SrPt4Ga2 in P4_2/mnm, no. 136 / PBEsol / volume 17.4 Å³/atom
Ca3RhGa3Ge2 (10-10) surface in P-62m, no. 189, 5.9 Å film / r2SCAN / density of states within about 0.2 eV of the Fermi level 0.937 states/eV per atom
Cs2NbSeCl5 (100) surface in I4mm, no. 107, 3.6 Å film / HSE12 (remark: doubtful: it includes the strain energy of another functional's geometry) / surface energy 0.10 J/m2
AuInBi (10-10) surface in P6_3mc, no. 186, 7.8 Å film / r²SCAN+SOC (remark: doubtful: it includes the strain energy of another functional's geometry) / surface energy 0.40 J/m2
HfTiV2O8 in Imm2, neutral O vacancy (site 2 of 4), 36-atom cell / PBEsol / density of states within about 0.4 eV of the Fermi level 0.357 states/eV per atom / spin polarisation near the Fermi level 93.21 % / net spin moment of the cell 8 μB / largest spin moment on one atom 1.117 μB
Co2AuSe4 in I4_1/amd, no. 141, neutral cobalt vacancy (VCo), 28-atom cell / r2SCAN / density of states within about 0.4 eV of the Fermi level 0.500 states/eV per atom
Mg8Rh3Au in C2/m, no. 12 / PET-MAD-S 1.6 (machine-learned potential) / shear modulus (Hill average) 40.56 GPa / Young's modulus (Hill average) 103.5 GPa / highest zone-centre vibration of the computed cell 345.2 cm⁻¹ / energy of mixing from Mg2Rh and Mg2Au in the I4/mmm structure 5.069 meV/atom / Poisson's ratio (Hill average) 0.276 / longitudinal speed of sound in a polycrystal 4.805 km/s
Cs2Rb4Au6Sb3As in Pm, no. 6 / N12 / formation energy -0.39 eV/atom
Ba3Sr in C2/m, (100) surface, 15.3 Å film / HSE06 / density of states within about 0.2 eV of the Fermi level 1.042 states/eV per atom
LaPtGaN in P4/nmm, neutral Ga-on-La antisite, 32-atom cell / OFR2 / density of states within about 0.4 eV of the Fermi level 0.328 states/eV per atom
Rb2CaCl2I2 (100) surface in I4/mmm, no. 139, 10.6 Å film / HSE06 / ionization energy 6.25 eV
WGe2 in I4/mmm / LDA / density of states within about 0.4 eV of the Fermi level 0.267 states/eV per atom
CaMgAuIn (110) surface in C2/m, no. 12, 12.4 Å film / r²SCAN+SOC / surface energy 1.00 J/m2
Zr4GaC3 in P63/mmc, neutral Ga-on-Zr antisite (6-fold site), 48-atom cell, from the pure elements / HSE06 (remark: doubtful: it includes the strain energy of another functional's geometry) / formation energy 5.62 eV
YFeCrSi2 (100) surface in I-4m2, no. 119, 5.8 Å film / WC / work function 3.74 eV
monoclinic Nb6C5 in C2/m, no. 12 / r²SCAN+SOC / density of states within about 0.4 eV of the Fermi level 0.339 states/eV per atom
TaNbC2 (11-20) surface in R3m, no. 160, 4.6 Å film / r2SCAN / surface energy 3.51 J/m2
Fe6Pt2PdNi in P4mm, no. 99, substitutional gallium impurity at the platinum site (GaPt) (site 2 of 2), 12.5% Ga / PBEsol / density of states within about 0.4 eV of the Fermi level 0.946 states/eV per atom / spin polarisation near the Fermi level -34.10 % / net spin moment of the cell 70.21 μB / largest spin moment on one atom 2.857 μB
CaPd6Cu6 in C2/m, no. 12, neutral palladium vacancy (VPd) (site 2 of 3), 26-atom cell / PBEsol / density of states within about 0.4 eV of the Fermi level 0.387 states/eV per atom
KNa2PO3S in Cm, no. 8, substitutional selenium impurity at the sulfur site (SeS), 1 in 4 / PBEsol / substitution energy 0.46 eV
Ba3Cr2S6 in R-3c, no. 167, neutral barium self-interstitial (Ba_i), 44-atom cell, from the pure elements / vdW-DF2 (remark: not the ground state; doubtful: it includes the strain energy of another functional's geometry) / formation energy 1.81 eV
CaGa4O7 in C2/c, no. 15, substitutional beryllium impurity at the gallium site (BeGa) (site 2 of 2), 1 in 8 / MS-PBEl (remark: doubtful: it includes the strain energy of another functional's geometry) / substitution energy 0.95 eV
V3B4 (010) surface in Immm, no. 71, 7.5 Å film / HISS / density of states within about 0.2 eV of the Fermi level 0.264 states/eV per atom
InSn (11-20) surface in P-6m2, no. 187, 9.7 Å film / rVV10 / work function 4.14 eV